Within r2SCAN, an In atom (bonded to 6 O; 3.43 Å from the defect) at interstitial H (charge -1; as H on metal; nearest metals In at 1.8 Å, In at 3.1 Å, In at 3.4 Å, In at 3.5 Å and In at 3.5 Å) in amorphous In-Ga-Zn-O (In:Ga:Zn = 4:1:1) (remark: such values missed their lab check, which had only other elements; a learned potential made the glass; usually not the lowest form at this charge) is found to have a quadrupole coupling C_Q of ¹¹⁵In of 193 MHz and a field-gradient asymmetry η of 0.33. Within LAK on r2SCAN geometries, an In atom (bonded to 6 O; 2.98 Å from the defect) at interstitial H (charge +1; as a hydroxyl; nearest metals In at 2.5 Å, In at 2.6 Å, Ga at 2.6 Å, In at 3.0 Å and In at 3.3 Å) in amorphous In-Ga oxide (In:Ga = 2:1) (remark: such values missed their lab check, which had only other elements; a learned potential made the glass) is found to have a quadrupole coupling C_Q of ¹¹⁵In of 267 MHz. An In atom (bonded to 5 O; 3.19 Å from the defect) at interstitial H (charge -1; as a hydroxyl; nearest metals Ga at 2.3 Å, Zn at 2.6 Å, In at 2.7 Å, Ga at 2.7 Å and Ga at 3.0 Å) in amorphous In-Ga-Zn-O (In:Ga:Zn = 3:2:1) was studied in LAK on r2SCAN geometries (remark: such values missed their lab check, which had only other elements; a learned potential made the glass; it may ionize in a larger cell; metals trap two of the electrons, and in HSE06 such forms are almost never as stable as charge +1), where its quadrupole coupling C_Q of ¹¹⁵In equals -128 MHz. An In atom (bonded to 5 O at 2.06 to 2.23 Å) in amorphous In-Ga-Zn-O (In:Ga:Zn = 3:1:1) (defect-free, quenched sample 8) was studied in LAK on r2SCAN geometries (remark: such values missed their lab check, which had only other elements; a learned potential made the glass), where its quadrupole coupling C_Q of ¹¹⁵In equals 222 MHz. Within LAK on r2SCAN geometries, an In atom (bonded to 5 O; to 6 O without the defect; 3.64 Å from the defect) at interstitial H (charge -1; as a hydroxyl; nearest metals In at 2.6 Å, In at 2.7 Å, In at 2.7 Å, In at 3.0 Å and In at 3.1 Å) in non-crystalline In-Zn oxide of metal composition In:Zn = 5:1 (remark: such values missed their lab check, which had only other elements; a learned potential made the glass; it may ionize in a larger cell; metals trap two of the electrons, and in HSE06 such forms are almost never as stable as charge +1; includes a lasting rearrangement of the glass) is found to have a quadrupole coupling C_Q of ¹¹⁵In of 190 MHz. An In atom (bonded to 6 O; 3.94 Å from the defect) at an O vacancy (charge +2; the missing O was bonded to 2 In and 1 Zn; nearest metals Zn at 1.5 Å, In at 2.1 Å, Zn at 2.7 Å, In at 2.9 Å and Zn at 3.1 Å) in non-crystalline In-Zn oxide of metal composition In:Zn = 2:1 was studied in HSE06 on r2SCAN geometries (remark: such values missed their lab check, which had only other elements; a learned potential made the glass), where its quadrupole coupling C_Q of ¹¹⁵In equals 353 MHz. An In atom (bonded to 6 O; 3.91 Å from the defect) at an O vacancy holding one H (charge +1; as H on metal; the missing O was bonded to 2 In, 1 Ga and 1 Zn; nearest metals Ga at 1.7 Å, In at 2.2 Å, In at 2.5 Å, Zn at 2.5 Å and Ga at 3.2 Å) in amorphous In-Ga-Zn-O (In:Ga:Zn = 2:1:3) was studied in r2SCAN (remark: such values missed their lab check, which had only other elements; a learned potential made the glass; the sign means little, as η is near 1), where its quadrupole coupling C_Q of ¹¹⁵In equals -155 MHz and its field-gradient asymmetry η equals 0.93. An In atom (bonded to 5 O; to 6 O without the defect; 3.77 Å from the defect) at interstitial H (charge -1; as a hydroxyl; nearest metals Zn at 2.2 Å, Zn at 2.4 Å, Zn at 2.5 Å, In at 2.7 Å and In at 2.7 Å) in non-crystalline In-Zn oxide of metal composition In:Zn = 1:2 was studied in HSE06 on r2SCAN geometries (remark: such values missed their lab check, which had only other elements; a learned potential made the glass; metals trap two of the electrons, and in HSE06 such forms are almost never as stable as charge +1; includes a lasting rearrangement of the glass), where its quadrupole coupling C_Q of ¹¹⁵In equals 210 MHz. An In atom (bonded to 6 O; 3.63 Å from the defect) at interstitial H (charge +1; as a hydroxyl; nearest metals In at 2.4 Å, In at 2.4 Å, In at 2.5 Å, In at 2.7 Å and In at 3.5 Å) in In2O3 in the amorphous phase was studied in r2SCAN (remark: such values missed their lab check, which had only other elements; a learned potential made the glass; the structure isn't a minimum in HSE06), where its quadrupole coupling C_Q of ¹¹⁵In equals 301 MHz and its field-gradient asymmetry η equals 0.65. Within LAK on r2SCAN geometries, an In atom (with a share of the trapped electrons; neighbours O at 2.19, 2.20, 2.26, 2.28 and 2.44 Å; nearest metal Ga at 3.07 Å; 1.91 Å from the defect) at an O vacancy (charge 0; the missing O was bonded to 2 In and 2 Ga; nearest metals Ga at 1.7 Å, In at 1.9 Å, Ga at 2.6 Å, In at 2.7 Å and Ga at 3.6 Å) in amorphous In-Ga-Zn oxide (In:Ga:Zn = 2:3:1) (remark: such values missed their lab check, which had only other elements; a learned potential made the glass) is found to have a quadrupole coupling C_Q of ¹¹⁵In of 146 MHz and a field-gradient asymmetry η of 0.35. Within r2SCAN, an In atom (bonded to 6 O; 2.73 Å from the defect) at interstitial H (charge +1; as a hydroxyl; nearest metals In at 2.5 Å, In at 2.6 Å, In at 2.6 Å, In at 2.7 Å and In at 3.2 Å) in amorphous In-Ga-Zn oxide (In:Ga:Zn = 10:1:1) (remark: such values missed their lab check, which had only other elements; a learned potential made the glass) is found to have a quadrupole coupling C_Q of ¹¹⁵In of -104 MHz and a field-gradient asymmetry η of 0.56. Within r2SCAN, an In atom (bonded to 5 O and 1 H; to 5 O without the defect; 1.91 Å from the defect) at an O vacancy holding two H (charge 0; as two H on metals; the missing O was bonded to 1 Ga and 3 Zn; nearest metals Ga at 1.6 Å, Zn at 2.1 Å, Zn at 2.2 Å, Zn at 2.7 Å and Zn at 3.4 Å) in amorphous In-Ga-Zn-O (In:Ga:Zn = 1:3:6) (remark: such values missed their lab check, which had only other elements; a learned potential made the glass; the sign means little, as η is near 1) is found to have a quadrupole coupling C_Q of ¹¹⁵In of 119 MHz and a field-gradient asymmetry η of 0.98. An In atom (with a share of the trapped electrons; neighbours O at 2.13, 2.13 and 2.22 Å; nearest metal Ga at 2.95 Å; 1.57 Å from the defect) at an O vacancy (charge 0; the missing O was bonded to 2 In and 1 Ga; nearest metals In at 1.6 Å, Ga at 1.7 Å, In at 2.4 Å, Zn at 3.3 Å and In at 3.6 Å) in amorphous In-Ga-Zn oxide (In:Ga:Zn = 5:1:6) was studied in HSE06 on r2SCAN geometries (remark: such values missed their lab check, which had only other elements; a learned potential made the glass; it may ionize in a larger cell), where its quadrupole coupling C_Q of ¹¹⁵In equals 256 MHz and its field-gradient asymmetry η equals 0.58. Within HSE06 on r2SCAN geometries, an In atom (bonded to 5 O; 3.78 Å from the defect) at an O vacancy holding one H (charge -1; as H on metal; the missing O was bonded to 1 In and 3 Zn; nearest metals Zn at 1.7 Å, Zn at 1.9 Å, Zn at 2.0 Å, In at 2.4 Å and Zn at 3.6 Å) in amorphous In-Ga-Zn-O (In:Ga:Zn = 1:1:4) (remark: such values missed their lab check, which had only other elements; a learned potential made the glass; it may ionize in a larger cell; metals trap two of the electrons, and in HSE06 such forms are almost never as stable as charge +1; includes a lasting rearrangement of the glass) is found to have a quadrupole coupling C_Q of ¹¹⁵In of -159 MHz. An In atom (bonded to 6 O; 3.66 Å from the defect) at an O vacancy (charge 0; the missing O was bonded to 2 Ga and 1 Zn; nearest metals Ga at 1.5 Å, Ga at 1.6 Å, Zn at 2.2 Å, Zn at 3.6 Å and Zn at 3.6 Å) in amorphous In-Ga-Zn oxide (In:Ga:Zn = 1:4:1) was studied in LAK on r2SCAN geometries (remark: such values missed their lab check, which had only other elements; a learned potential made the glass), where its quadrupole coupling C_Q of ¹¹⁵In equals -100 MHz. Within HSE06 on r2SCAN geometries, an In atom (bonded to 5 O; 3.93 Å from the defect) at an O vacancy with one H 3.6 Å away (charge -1; as H on metal; the missing O was bonded to 3 In and 1 Ga; the metals nearest to the vacant site are Ga at 1.3 Å, In at 1.7 Å, In at 2.6 Å, In at 2.6 Å and In at 3.7 Å) in non-crystalline In-Ga oxide of metal composition In:Ga = 3:1 (remark: such values missed their lab check, which had only other elements; a learned potential made the glass; metals trap two of the electrons, and in HSE06 such forms are almost never as stable as charge +1) is found to have a quadrupole coupling C_Q of ¹¹⁵In of -160 MHz.